DFT results

Crystal; Space group; Case; Functional; q_Bader(Co) [e]; Magnetic moment on the Co atom [Bohr magnetons]; Ω_rel [Å3]; Minimum Co-Ni distance [Å]; Minimum Co-Si distance [Å]
Ni2Si; Pnma; Co on Si's site; r2SCAN; 0.27; 1.95; 0.7; 2.36; 2.93